First-principles data

Calculations on a boron-for-silicon substitution in β-silicon nitride (net charge -1 e) with DFT-r2SCAN yield an avg. Bader charge (4 N sites, 1.6 Å from defect center) of -2.26 e, an avg. Bader charge (2 Si sites, 2.8 Å from defect center) of 3.08 e, an avg. Bader charge (2 Si sites, 2.9 Å from defect center) of 3.07 e, an avg. Bader charge (4 Si sites, 3.0 Å from defect center) of 3.07 e, an atoms-in-molecules (AIM) charge of one nitrogen atom 3.2 Å from the defect's center of -2.31 e and an atoms-in-molecules (AIM) charge of one nitrogen atom 3.3 Å from the defect's center of -2.32 e.